Simulation summary

Ru (0001), bare, reaction Hf(NMe2)4 → Hf(NMe2)3* + NMe2* (Hf(NMe2)4 = tetrakis(dimethylamido)hafnium) at a full inhibitor layer of 1,2,4-triazole (bound by triazole → C2H3N3*; 3.8 per nm²), 1.57 nm² surface unit cell by r2SCAN+rVV10 (remark: not checked against measurements; an unconfirmed saddle; the inhibitors move aside, over an unknown barrier) → apparent barrier (transition state vs. separated reactants) 0.11 eV, ETS − EIS, with the adsorbed state as initial state (IS) 1.05 eV, ΔETS, inhibited minus uninhibited surface, each at its best site 3.30 eV
a-Al2O3 (7.2 OH/nm²), reaction O-H* + AlMe2(OiPr) → O-AlMe2* + iPrOH (AlMe2(OiPr) = isopropoxodimethylaluminium) at a full inhibitor layer of acetylacetone (enol) (bound by Hacac + OH* → C5H7O2* + H2O; 3.6 per nm²), less one molecule per cell,, 1.11 nm² surface unit cell by ωB97M-V//r2SCAN+rVV10 (remark: not checked against measurements; from a constrained structure, not a true saddle; one patch of a glass that a learned potential made; the slab has a lower form) → apparent barrier (transition state vs. separated reactants) -1.04 eV, ETS − EIS, with the adsorbed state as initial state (IS) 0.54 eV, ΔETS, inhibited minus uninhibited surface, each at its best site 1.29 eV
amorphous Si3N4 surface with 4.3 NH2 nm⁻² and 4.3 NH nm⁻², reaction N-H* + Ru(tmm)(CO)3 → N-Ru(CO)3(tmm·H)* (Ru(tmm)(CO)3 = tricarbonyl(trimethylenemethane)ruthenium) at a full inhibitor layer of CF3COOH (bound by CF3COOH + NH2* → C2O2F3* + NH3; 3.4 per nm²), 1.16 nm² surface unit cell by ωB97M-V//r2SCAN+rVV10 (remark: not checked against measurements; from a constrained structure, not a true saddle; its edge-sharing tetrahedra may be unusually reactive; one patch of a glass that a learned potential made; the slab has a lower form; the true top may be higher) → apparent barrier (transition state vs. separated reactants) 1.72 eV, ETS − EIS, with the adsorbed state as initial state (IS) 2.31 eV, ΔETS, inhibited minus uninhibited surface, each at its best site 1.17 eV
clean (100) surface of TiN, reaction [C8H10N]* + Ru(EtCp)2 → EtCp* + [C8H10N]Ru(EtCp)* (Ru(EtCp)2 = bis(ethylcyclopentadienyl)ruthenium) at a full inhibitor layer of N,N-dimethylaniline (bound by PhNMe2 → C8H10N* + ½ H2; 2.2 per nm²), less one molecule per cell,, 1.78 nm² surface unit cell by r2SCAN+rVV10 (remark: not checked against measurements; from a constrained structure, not a true saddle; its electronic state is in doubt) → apparent barrier (transition state vs. separated reactants) 4.34 eV, ETS − EIS, with the adsorbed state as initial state (IS) 5.70 eV
a-SiO2 (4.1 OH/nm²), reaction [C5H9O2]* + MoCl5 → Cl* + [C5H9O2]MoCl4 at a full inhibitor layer of pivalic acid (bound by tBuCOOH + OH* → C5H9O2* + H2O; 2.8 per nm²), less one molecule per cell,, 1.45 nm² surface unit cell by optB88-vdW//r2SCAN+rVV10 (remark: not checked against measurements; a higher saddle may lie on the way; an unconfirmed saddle; one patch of a glass that a learned potential made; the slab has a lower form) → apparent barrier (transition state vs. separated reactants) 1.12 eV, ETS − EIS, with the adsorbed state as initial state (IS) 2.32 eV
Mo (110), bare, reaction MoOF4 → MoOF3* + F* at a full inhibitor layer of butanethiol (bound by BuSH → C4H9S* + ½ H2; 5.9 per nm²), 1.54 nm² surface unit cell by rev-vdW-DF2//r2SCAN+rVV10 (remark: not checked against measurements; from a constrained structure, not a true saddle; its electronic state is in doubt; the inhibitors move aside, over an unknown barrier; the top may be a constrained point on the way into the layer) → apparent barrier (transition state vs. separated reactants) 0.76 eV
W (110), bare, reaction Ru(tmm)(CO)3 → C7H5O3Ru* + H* (by C-H scission; Ru(tmm)(CO)3 = tricarbonyl(trimethylenemethane)ruthenium) at a full inhibitor layer of acetic acid (bound by AcOH → C2H3O2* + ½ H2; 7.4 per nm²), 1.48 nm² surface unit cell by r2SCAN+rVV10 (remark: not checked against measurements; from a constrained structure, not a true saddle; the inhibitors move aside, over an unknown barrier) → apparent barrier (transition state vs. separated reactants) 4.80 eV, ETS − EIS, with the adsorbed state as initial state (IS) 5.20 eV, ΔETS, inhibited minus uninhibited surface, each at its best site 10.58 eV
a-HfO2 (6.7 OH/nm²), reaction Hf(NEtMe)4 → HfC12H32N4(H)* (in which the surface's O-H bond parts, with what it took from the surface in brackets; Hf(NEtMe)4 = tetrakis(ethylmethylamido)hafnium) at a full inhibitor layer of trimethoxy(propyl)silane (bound by Si(nPr)(OMe)3 + H* → SiC5H13O2* + CH4O; 2.5 per nm²), less one molecule per cell,, 1.19 nm² surface unit cell by optB88-vdW//r2SCAN+rVV10 (remark: not checked against measurements; one patch of a glass that a learned potential made) → apparent barrier (transition state vs. separated reactants) -0.85 eV, ΔETS, inhibited minus uninhibited surface, each at its best site 0.89 eV, energy of the adsorbed products relative to the separated reactants -1.12 eV
Cu native-oxide surrogate, Cu2O(100) with 5.6 bridging OH per square nanometer, reaction [C4H9S]* + Ru(EtCp)2 → EtCp* + [C4H9S]Ru(EtCp) (Ru(EtCp)2 = bis(ethylcyclopentadienyl)ruthenium) at a full inhibitor layer of butanethiol (bound by BuSH + OH* → C4H9S* + H2O; 5.6 per nm²), 1.43 nm² surface unit cell by HSE06-D3(BJ)//r2SCAN+rVV10 (remark: not checked against measurements; a surface atom is drawn up, over an unknown barrier; an inhibitor lifts off the surface, over an unknown barrier; from a constrained structure, not a true saddle) → apparent barrier (transition state vs. separated reactants) 6.32 eV